DD-PBE0 on HSE06 geometries run on w-AlN, Ge_{Al}–O_{N}, charge +1, spin 1/2, about Cs symmetry, nucleus: Al with 1 O at 1.84 Å and 3 N at 1.86 to 1.89 Å, 3.3 Å from the atom with the most spin (remark: this charge is never the stable one; the isotropic part lacks core polarization) finished: ²⁷Al Fermi contact coupling A_iso = -4.51 MHz, axial part b of the aluminum-27 hyperfine interaction (A∥ = A_iso + 2b) = 0.59 MHz
DD-PBE0 on HSE06 geometries run on α-Al2O3 (space group R-3c), F on O's site next to Zr on Al's site, charge +1, spin 1/2, about C1 symmetry, nucleus: Al with 6 O at 1.84 to 2.00 Å, 3.56 Å from the atom with the most spin (remark: the isotropic part lacks core polarization) finished: ²⁷Al Fermi contact coupling A_iso = 17.9 MHz, axial part b of the aluminum-27 hyperfine interaction (A∥ = A_iso + 2b) = 1.17 MHz